DFT results

Rb3AuSn4(100) surface in Pmmn, 14.1 Å film by DFT (LDA) (remark: doubtful: it includes the strain energy of another functional's geometry) -> surface energy 0.32 J/m2
Co2Ni(001) surface in I4_1/amd, 15.5 Å film by DFT (r2SCAN) -> density of states within about 0.2 eV of the Fermi level 0.855 states/eV per atom, largest spin moment on one atom 2.044 μB
Ca5PdGa2 in Fmmm, Cd_Ga center, 1 in 8 by hybrid DFT (HSE06) (remark: doubtful: it relaxed to a cell whose proportions differ from the given one's by over 8%) -> density of states within about 0.4 eV of the Fermi level 0.601 states/eV per atom
Mg2ScBiO6 in R3, Sn_Bi center, 1 in 4 by DFT (PBEsol) -> substitution energy -0.57 eV
Cu4ZnCdGe2Te8 in C2 by DFT (PBEsol) -> volume 27.4 Å³/atom
Y6PtTe3S2 in C2/m, Se substituting for Te (site 1 of 2), 1 in 12 by DFT (r2SCAN) -> density of states within about 0.4 eV of the Fermi level 0.421 states/eV per atom
LiPoO2Br(001) surface in P2_1/m, 7.2 Å film by r2SCAN+D3(BJ)-ATM -> electron affinity 3.96 eV
KMg2Cd2As3(11-20) surface in R-3m, 8.8 Å film by DFT (r2SCAN) -> surface energy 0.52 J/m2
GaBNP in P3m1 by HSE12s+SOC -> calculated smallest direct gap 1.417 eV
In2Ga2S3Te in P3m1, Br substituting for S (site 1 of 3), 1 in 12 by rVV10 (remark: doubtful) -> substitution energy 0.49 eV
BaSr2AlO in P4/mmm by PBEsol+D3 -> density of states within about 0.4 eV of the Fermi level 0.667 states/eV per atom
BaCdBiF, (100) slab, about 9 Å thick (on the ordered crystal's own axes), with As for the outermost Bi by hybrid DFT (HSE06) -> calculated band gap 1.01 eV
BaSrPt2Al12 in I4/mmm by OFR2 -> density of states within about 0.4 eV of the Fermi level 0.279 states/eV per atom
P2S5 in C2/c, As_S center (site 2 of 3), 1 in 40 by HSE06+D3 -> lattice constant a 12.65 Å, lattice constant b 6.602 Å, lattice constant c 9.705 Å, mean distance from the doped site to its nearest neighbour 2.250 Å, change in volume per atom 1.707 %
Ga2SSe2(010) surface in Cm, 7.5 Å film by hybrid DFT (HSE06) -> calculated band gap 3.18 eV
HfTi3Si2C6 in P3m1, V_C (q = 0) center (site 4 of 6), 48-atom cell, from the pure elements by r2SCAN+D3(BJ)-ATM -> defect formation energy 2.31 eV